First-principles data

compound & functional & result \\
\hline
Ca$_{2}$Sn(100) [Pnma]/GaN(10$\bar{1}$0) [P6$_{3}$mc] junction & r²SCAN+rVV10 with HSE06 band edges & VBO (Ca$_{2}$Sn relative to GaN) 2.41 eV; CBO (Ca$_{2}$Sn relative to GaN) -0.408 eV \\
LiCl(100) [Fm$\bar{3}$m]/RuAl$_{2}$(101) [Fddd] junction & r²SCAN+rVV10 with HSE06 band edges & VBO (LiCl relative to RuAl$_{2}$) -3.85 eV; CBO (LiCl relative to RuAl$_{2}$) 3.45 eV \\
TiO$_{2}$(100) [P4$_{2}$/mnm]/GeSe(100) [Pnma] junction & r²SCAN+rVV10 with HSE06 band edges & VBO (TiO$_{2}$ relative to GeSe) -2.74 eV; CBO (TiO$_{2}$ relative to GeSe) -0.700 eV \\
Fm-3m BaO(100) on F-43m CdTe(110) & r²SCAN+rVV10 with HSE06 band edges & VBO (BaO relative to CdTe) -0.657 eV; CBO (BaO relative to CdTe) 1.28 eV \\